Calculated properties

formula; symmetry; method; remark; E_mix (ref. In3PAsSb and In3NAsSb, both Cm) [meV/atom]
In6PNAs2Sb2; Cm; LAK; doubtful: it includes the strain energy of another functional's geometry; 2.833